Simulation summary

a Si vacancy near the interface of SiO2 on Si(111), 8.0 Å into the Si from interface 1, at a site bonded to 4 Si
functional: HSE06 hybrid DFT
remark: one site in one model; a metastable level; a nearby site is lower; a lower state of another sort isn't counted; this method missed its lab check; includes rebonding
energy level above the valence band of silicon for a vertical change of charge state from -1 to -2: 1.36 eV
Franck-Condon shift in the final state of the -1 → -2 charge transition: 0.54 eV
energy level above the valence band of silicon for a vertical change of charge state from -2 to -1: 0.67 eV
Franck-Condon shift in the final state of the -2 → -1 charge transition: 0.16 eV
mass-weighted distortion ΔQ (-1/-2): 7.9 amu^½ Å